Calculations on a (001)-oriented InBeN surface [#64] (slab thickness = 5.0 Å) with DFT (PBEsol) yield a specific surface energy of 1.47 J/m².